Simulation summary

## orthorhombic molybdenum mononitride (MoN) [Pnma], He bound to the Mo vacancy
RPBE on rescaled r²SCAN geometries results
remark: not checked against measurements
log₁₀(N$_{vac}$/N$_{host}$) for a trapped He fraction of 0.5 at T = 100 °C: -45.2
log₁₀(N$_{vac}$/N$_{host}$) for a trapped He fraction of 0.5 at T = 400 °C: -25.4
log₁₀(N$_{vac}$/N$_{host}$) for a trapped He fraction of 0.5 at T = 800 °C: -16.2